With r2SCAN+rVV10, we obtain for CH4 adsorbed on Ge(111), with one H on each top Ge atom (coverage 0.80 per nm², intact) an E_def(surface) of 0.00 eV, an energy cost of distorting the adsorbate from its free geometry to its adsorbed geometry of 0.00 eV, an adsorbate-surface interaction energy relative to the deformed fragments of -0.09 eV, a dispersion component of the adsorption energy from the nonlocal correlation functional of -0.07 eV, a ΔZPE_ads of 0.02 eV and a highest adsorbate harmonic frequency of 3144 cm⁻¹.
Calculations on acetic acid adsorbed on graphite(0001) (coverage 0.77 per nm², intact) with r2SCAN+rVV10 yield an E_def(surface) of 0.00 eV, an energy cost of distorting the adsorbate from its free geometry to its adsorbed geometry of 0.00 eV, an adsorbate-surface interaction energy relative to the deformed fragments of -0.36 eV and a dispersion component of the adsorption energy from the nonlocal correlation functional of -0.24 eV.